DFT results

Formula, Space group, System, Method, Remark, Result, measured
Mg2Nb2IBr7, Cm, -, BEEF-vdW, -, N(E) within ~0.4 eV of EF 0.453 states/eV per atom, -
AuTa, Cmmm, -, hybrid DFT (HSE06), -, N(E) within ~0.4 eV of EF 0.538 states/eV per atom, -
MnAu2, I4/mmm, -, LDA (VWN), -, N(E) within ~0.4 eV of EF 0.365 states/eV per atom; spin polarisation of the electronic states near the Fermi level -11.09 %; max. atomic spin moment ms 3.837 μB, "ordered moment 3.04 μB (tetragonal, for Mn, 290 K)"
AlInB2Sb3P, Pmm2, -, DFT (r2SCAN), -, N(E) within ~0.4 eV of EF 0.195 states/eV per atom; highest Γ-point phonon frequency of the simulation cell 566.9 cm^-1; mixing energy relative to InAlB2P4 and InAlB2Sb4 in the Pmm2 structure 34.52 meV per atom, -
PtPd2ZrSc2, Immm, -, DFT (r2SCAN), -, N(E) within ~0.4 eV of EF 0.506 states/eV per atom; highest Γ-point phonon frequency of the simulation cell 229.9 cm^-1, -
NbZr5C6, P-3m1, on the lattice of NbTi5C6, DFT (r2SCAN), -, N(E) within ~0.4 eV of EF 0.190 states/eV per atom, -
Ce4Mn4SiGe3, I4mm, -, DFT (r2SCAN), -, N(E) within ~0.4 eV of EF 1.756 states/eV per atom, -
ordered Zr0.5Ti0.5N, P-6, -, HISS, -, N(E) within ~0.4 eV of EF 0.433 states/eV per atom, -
AsBi5, Cm, -, r²SCAN+D3(BJ), -, N(E) within ~0.4 eV of EF 0.175 states/eV per atom, -
Ga2InNPAs, P1, -, DFT (PBEsol), -, N(E) within ~0.4 eV of EF 0.061 states/eV per atom; modulus of rigidity (Hill average) 45.30 GPa; VRH Young's modulus 116.0 GPa; highest Γ-point phonon frequency of the simulation cell 553.8 cm^-1; mixing energy relative to Ga3NPAs and In3NPAs in the Cm structure 39.37 meV per atom; polycrystalline Poisson's ratio ν (Hill average) 0.280, -
SnRh2V, I4/mmm, -, AM05, -, N(E) within ~0.4 eV of EF 0.913 states/eV per atom; spin polarisation of the electronic states near the Fermi level 53.52 %; max. atomic spin moment ms 1.169 μB, -
CoW, Pmma, -, r²SCAN+rVV10, -, N(E) within ~0.4 eV of EF 0.827 states/eV per atom, -
Ag4V, Fmmm, -, DFT (r2SCAN), "doubtful: a missing or small moment may come from starting with too little spin, or none", N(E) within ~0.4 eV of EF 0.704 states/eV per atom; highest Γ-point phonon frequency of the simulation cell 221.3 cm^-1, -
Ag4PdNiY6, C2/m, -, AM05, -, N(E) within ~0.4 eV of EF 0.745 states/eV per atom, -
Nb2S3O, Pm, -, DFT (LDA), -, N(E) within ~0.4 eV of EF 0.514 states/eV per atom, -
Zn2Sc, P-62m, -, BEEF-vdW, -, N(E) within ~0.4 eV of EF 0.594 states/eV per atom; ΔE (vs. P6/mmm phase) 16.47 meV per atom, -